crystal  case  functional  remark  reacting Si-Cl distance at the transition state [Å]  reacting Al-O distance at the transition state [Å]  reacting Si-O distance at the transition state [Å]  reacting Al-Cl distance at the transition state [Å]
OH-terminated amorphous SiO$_2$ (4.1 OH nm⁻²)  reaction O-[C3H9Si]* + AlCl3 → O-AlCl2* + [C3H9Si]Cl at a full inhibitor layer of (dimethylamino)trimethylsilane (bound by SiMe3(NMe2) + H* → SiC3H9* + C2H7N; 2.8 per nm²), 1.45 nm² periodic slab model  r2SCAN+rVV10  one patch of a glass that a learned potential made; the slab has a lower form  2.70  1.79  2.44  2.16